Calculated properties

r2SCAN+rVV10 run on near-interface S vacancy complexed with 2 H atoms at a-HfO2/monolayer MoS2, located in the single layer of MoS2, 1.5 Å off interface #1 (remark: one site in one model; the passivant doesn't stay bonded at the defect; its depth differs with its charge; not checked against measurements) finished: binding energy (positive if bound) relative to 2 free H atoms (Fermi level at the VBM of monolayer MoS2) = 8.58 eV, binding energy (positive if bound) relative to 2 free H atoms (Fermi level at mid-gap of monolayer MoS2) = 6.85 eV
HSE06 run on normal Si–Si bond plus 2 extra H atoms near the interface of SiO2 with Si0.75Ge0.25(001) pseudomorphically strained to Si, 1.6 Å deep in Si0.75Ge0.25, measured from interface 1 (remark: one site in one model; the defect moves or rebonds away from this site; not checked against measurements) finished: binding energy (positive if bound) relative to 2 free H atoms (charge +2 before and after) = 4.26 eV
HISS run on V_SiH_2 near the interface of amorphous SiO2 on amorphous InGaZnO4, 1.8 Å deep in a-SiO2, measured from interface 1 (remark: one site in one model; includes a wider rearrangement of the stack; an unsure charge correction; not checked against measurements) finished: binding energy (positive if bound) relative to 2 free H atoms (charge -2 before and after) = 9.15 eV, binding energy (positive if bound) relative to 2 free H atoms (Fermi level at the CBM of amorphous InGaZnO4) = 7.87 eV
r2SCAN run on near-interface O vacancy holding 2 H atoms at SiO2 on (11-20)-oriented 4H-SiC, 0.6 Å deep in a-SiO2, measured from interface 1 (remark: one site in one model; the passivant doesn't stay bonded at the defect; not checked against measurements) finished: binding energy (positive if bound) relative to 2 free H atoms (charge 0 before and after) = 6.00 eV, binding energy (positive if bound) relative to 2 free H atoms (Fermi level at mid-gap of 4H-SiC) = 6.00 eV, binding energy (positive if bound) relative to 2 free H atoms (Fermi level at the CBM of 4H-SiC) = 6.00 eV
r2SCAN run on a Si vacancy with added 2 H near the interface of Si2N2O on Si(001), 3.5 Å into the Si from interface 1 (remark: one site in one model; a nearby site is lower; a lower state of another sort isn't counted; a broken-symmetry spin state; an unsure charge correction; not checked against measurements) finished: binding energy (positive if bound) relative to 2 free H atoms (charge +2 before and after) = 7.86 eV
r2SCAN run on an O vacancy with added 2 H near the interface of monoclinic HfO2(001) on amorphous SiO2, 0.2 Å into the monoclinic HfO2 from interface 1 (remark: one site in one model; a lower electronic state wasn't relaxed; not checked against measurements) finished: binding energy (positive if bound) relative to 2 free H atoms (charge -2 before and after) = 6.30 eV
HSE06 run on V_N–2H complex near the interface of Si3N4 on the polar GaN faces, Ga-face (0001) GaN/a-Si3N4 interface 1, 5.1 Å into the Si3N4 (remark: one site in one model; includes a wider rearrangement of the stack; the carrier is trapped on other atoms nearby; the passivant doesn't stay bonded at the defect; not checked against measurements) finished: binding energy (positive if bound) relative to 2 free H atoms (charge +2 before and after) = 6.60 eV
HSE06 run on near-interface O vacancy holding 2 H atoms at Al2O3 on (0001)-oriented 4H-SiC, 0.8 Å deep in amorphous Al2O3 measured from interface 1, Al2O3 on the (0001) Si face of 4H-SiC (remark: one site in one model; includes a wider rearrangement of the stack; not checked against measurements) finished: binding energy (positive if bound) relative to 2 free H atoms (charge 0 before and after) = 4.46 eV, binding energy (positive if bound) relative to 2 free H atoms (Fermi level at mid-gap of 4H-SiC) = 5.03 eV, binding energy (positive if bound) relative to 2 free H atoms (Fermi level at the CBM of 4H-SiC) = 4.46 eV
r2SCAN+rVV10 run on near-interface S vacancy complexed with 2 H atoms at a-HfO2/monolayer WS2, located in the single layer of WS2, 1.5 Å off interface #1 (remark: one site in one model; the passivant doesn't stay bonded at the defect; its depth differs with its charge; not checked against measurements) finished: binding energy (positive if bound) relative to 2 free H atoms (Fermi level at the VBM of monolayer WS2) = 7.86 eV, binding energy (positive if bound) relative to 2 free H atoms (Fermi level at mid-gap of monolayer WS2) = 6.15 eV
HISS run on an O vacancy with added 2 H near the interface of Al2O3 on GaN(0001), 2.7 Å into the amorphous Al2O3 from interface 1, the Ga face, (0001), of GaN against Al2O3 (remark: one site in one model; a nearby site is lower; a lower state of another sort isn't counted; not checked against measurements) finished: binding energy (positive if bound) relative to 2 free H atoms (charge 0 before and after) = 5.75 eV, binding energy (positive if bound) relative to 2 free H atoms (Fermi level at the CBM of GaN) = 5.75 eV
r2SCAN run on V_O carrying 2 extra H atoms near the Al2SiO5/GaN(0001) heterointerface, Ga-face (0001) GaN/a-Al2SiO5 interface 1, 0.8 Å into the Al2SiO5 (remark: one site in one model; a lower structure may be missing; the passivant doesn't stay bonded at the defect; its depth differs with its charge; not checked against measurements) finished: binding energy (positive if bound) relative to 2 free H atoms (Fermi level at the VBM of GaN) = 7.39 eV
r2SCAN run on V_N carrying 2 extra H atoms near the Al2O3/Al0.25Ga0.75N(0001) heterointerface, depth 1.5 Å in the Al0.25Ga0.75N, Ga-polar (0001) face against Al2O3, interface 1 (remark: one site in one model; the defect moves or rebonds away from this site; includes a wider rearrangement of the stack; a lower state of another sort isn't counted; an unsure charge correction; its depth differs with its charge; not checked against measurements) finished: binding energy (positive if bound) relative to 2 free H atoms (charge +3 before and after) = 3.97 eV